{"formula": "Ru", "sg": "No. 194", "case": "(0001) cleavage with Au replacing Ru atoms at the fracture plane, Au areal density 3.95 nm⁻², i.e. 1 per 4 in-plane primitive cells, uncharged cell, interlayer spacing 2.13 Å at the cut", "xc": "RPBE on rescaled r2SCAN geometries", "remark": "the same calculation in r2SCAN missed its lab check", "change in relaxed work of separation per Au atom (bulk-to-surface segregation energy, negative if embrittling) [eV]": -1.67, "relative change in relaxed W_sep vs. the pure crystal [%]": -21.3}